formula, system, method, remark, singlet energy relative to the quintet (without ZPE) [eV]
gaseous MoMe3⁻, "quintet, anion of: trimethylmolybdenum", PBE0-D3(BJ)//ωB97X-D3(BJ), "the singlet is spin-contaminated, so the true gap may differ much; a ground state's spin is unsure", 0.61